formula	symmetry	system	functional	electronic DOS in a window of about ±0.2 eV centered on the Fermi energy [states/eV per atom]	near-E$_F$ spin polarization [%]	largest on-site spin moment [Bohr magnetons]	ΔE vs. the undeformed cell [meV atom⁻¹]	longitudinal stress in uniaxial tension (+) or compression (−) [GPa]
tetragonal Ni$_8$Zn	I4/mmm	-2% axial strain in the [110] direction	DFT (PBEsol)	1.552	-68.75	0.507	2.035	-2.990